compound & case & functional & central-atom-to-ligand Ba-O distance [angstrom] & central-atom-to-ligand Ba-N distance [angstrom] & IAO net atomic charge on the central barium atom [e] & Bader partial charge on the Ba centre [e] \\
\hline
gaseous Ba(dmae)2 & dmae: 2-dimethylaminoethoxo & PBE0-D3(BJ) & 2.341 & 2.878 & 1.88 & 1.55 \\